Simulation summary

4H-SiC (P63mc) with Sb on 6.25% of the C sites (3.0×10²¹ cm⁻³), periodic array of neutral dopants, site beside 4 Si (hexagonal), at the undoped r2SCAN lattice, site symmetry 3m, no spin-orbit coupling / r2SCAN (remark: not checked against measurements; another form is close in energy, and other methods may prefer it; the valence band edge is ill-defined) / theoretical mean energy of the lowest minority-spin impurity band in the gap (above the valence band edge): 0.23 eV / theoretical bottom of the lowest minority-spin impurity band in the gap (above the valence band edge): -0.22 eV / theoretical top of the lowest minority-spin impurity band in the gap (above the valence band edge): 1.37 eV / filling of the lowest minority-spin impurity band in the gap: 100 % / share on Sb of the lowest minority-spin impurity band in the gap: 36 % / share on Sb's neighbors of the lowest minority-spin impurity band in the gap: 16 %